First-principles data

1. Sr2NiSeO6 (I4/m), on the lattice of Sr2NiTeO6: DFT (PBEsol) maximum local spin moment 1.482 μB
2. ZrV$_3$Se$_8$ (R$\bar{3}$m): PBEsol+DMFT computed bandgap energy 0.0 eV
3. LaZn4Ga2 (Cmmm), at 20 GPa: mBEEF electronic density of states near the Fermi level (within about 0.2 eV) 0.251 states/eV per atom
4. Ni$_{12}$AlAs$_3$ (P4/mmm): DFT (PBEsol) lowest zone-center optical phonon frequency (negative if imaginary) 73.81 1/cm